According to PBEsol, substitutional Zn on the Cu site (ZnCu) in AgCu [R$\bar{3}$m, #166] (substitution level 1/16) has a substitutional energy of -0.46 eV. At the PBEsol level, a thin film exposing the (110) face of ErZn (thickness of about 7 Å, with substitution of the outermost Er by Lu) (remark: doubtful) shows a net magnetization of 0.42 μ_B/atom. At the r²SCAN level, a (010)-oriented surface of Ge$_2$SeTe [Cm, #8] (6.1 Å thick film) shows an EA of 4.29 eV. According to HSE06, a (100)-oriented surface of Cs$_2$SnCl$_4$Br$_2$ [I4/mmm, #139] (7.5 Å thick film) has a surface formation energy of 0.08 J m⁻². At the LDA level, LaIrCoP$_2$ [I$\bar{4}$m2, #119] (remark: doubtful: it includes the strain energy of another functional's geometry) shows an enthalpy of formation of -1.02 eV per atom. At the rVV10 level, substitutional Ga on the Zn site (GaZn) in ZnBr$_2$ [P4$_2$/nmc, #137] (substitution level 1/8) (remark: doubtful) shows a total spin moment per cell of 0.109 μB and a max. atomic spin moment m$_s$ of 0.031 μB. At the r²SCAN level, Ru$_5$Pt$_3$Al$_8$ [Pm$\bar{3}$m, #221] shows an E$_{mix}$ (ref. RuAl and PtAl, both Pm$\bar{3}$m) of -146.1 meV per atom. According to PBEsol, a (10$\bar{1}$1)-oriented surface of YScO$_3$ [R$\bar{3}$, #148] (4.5 Å thick film) has a computed band gap of 2.64 eV. In experiments on YScO3 (amorphous), the band gap is 6.0 eV (film).